Simulation summary

According to r²SCAN, a W atom occupying a Cr lattice site in MoSi2-type Cr2Al (1/18 substitution) has a density of states within about 0.4 eV of the Fermi level of 0.717 states/eV per atom.
According to r2SCAN-L, Mg4Al7Ge (C2) (dopants far apart) has a density of states within about 0.4 eV of the Fermi level of 0.422 states/eV per atom.
At the r²SCAN level, a neutral O-site vacancy (site 8 of 9) in TiNbO4 (Cm) (supercell of 36 atoms) shows a density of states within about 0.4 eV of the Fermi level of 0.328 states/eV per atom.
At the GGA-PBEsol level, a Se atom occupying a S lattice site (site 1 of 2) in BaTi4S8 (R-3m) (x_Se = 12.5%) shows a density of states within about 0.4 eV of the Fermi level of 0.494 states/eV per atom.
According to rVV10, a P atom occupying a Te lattice site (site 2 of 2) in Pt2SSe2Te (Pm) (1/4 substitution) has a density of states within about 0.4 eV of the Fermi level of 0.270 states/eV per atom.
According to LDA, Mg6AuBi2 (P-62m) has a density of states within about 0.4 eV of the Fermi level of 0.267 states/eV per atom.
According to r2SCAN+rVV10+SOC, InAl2C (P6_3/mmc) has a density of states within about 0.4 eV of the Fermi level of 0.155 states/eV per atom.
At the r²SCAN level, Pt5PdCo5Ni (Cm) (remark: doubtful: the cells may be in different spin or electronic states, so their differences needn't come from the stated change) shows a density of states within about 0.4 eV of the Fermi level of 0.757 states/eV per atom.
According to optB88-vdW, SnGe11 (Pm) has a density of states within about 0.4 eV of the Fermi level of 0.070 states/eV per atom.
According to HISS, an As atom occupying a S lattice site (site 3 of 5) in a sheet of Hf2Zr2S5Te3 (1/15 substitution) has a density of states within about 0.4 eV of the Fermi level of 0.073 states/eV per atom.
At the GGA-PBEsol level, a neutral Rh-on-La antisite in La4Rh3 (I-43d) (28-atom cell) shows a density of states within about 0.4 eV of the Fermi level of 0.631 states/eV per atom.
According to HISS, a neutral Te vacancy (next to 6 Y) in CaY2Te3 (P-3m1) (24-atom cell) has a density of states within about 0.4 eV of the Fermi level of 0.422 states/eV per atom.